{"formula": "Ga3 In8 Sr3", "sg": "Immm, orthorhombic", "xc": "DFT-r2SCAN", "L* value": 85, "CIELAB a*": -2, "CIELAB b*": -2, "C*": 3}
{"formula": "Hf3 Mg1 Rh4", "sg": "R-3m, rhombohedral", "xc": "DFT-r2SCAN", "L* value": 66, "CIELAB a*": 6, "CIELAB b*": -2, "C*": 6}
{"formula": "cubic Laves phase GdMg2", "xc": "DFT-r2SCAN", "L* value": 79, "CIELAB a*": 3, "CIELAB b*": 7, "C*": 7}
{"formula": "Fe1 Mn2 N1 Ni1", "sg": "P4/mmm, tetragonal", "xc": "DFT-r2SCAN", "L* value": 74, "CIELAB a*": 0.00, "CIELAB b*": 2, "C*": 2}
{"formula": "Ag1 Ca1 Si2", "sg": "Cmcm, orthorhombic", "xc": "DFT-r2SCAN", "L* value": 70, "CIELAB a*": 1, "CIELAB b*": -1, "C*": 1}
{"formula": "Al1 Pt5", "sg": "C2/m, monoclinic", "xc": "DFT-r2SCAN", "L* value": 85, "CIELAB a*": 0.00, "CIELAB b*": 4, "C*": 4}
{"formula": "Ge1 Ta2 V3", "sg": "P6_3/mmc, hexagonal", "xc": "DFT-r2SCAN", "L* value": 80, "CIELAB a*": 2, "CIELAB b*": 2, "C*": 3}
{"formula": "Ga4 Ni1 Sc5", "sg": "P4/mmm, tetragonal", "xc": "DFT-r2SCAN", "L* value": 78, "CIELAB a*": 0.00, "CIELAB b*": 2, "C*": 2}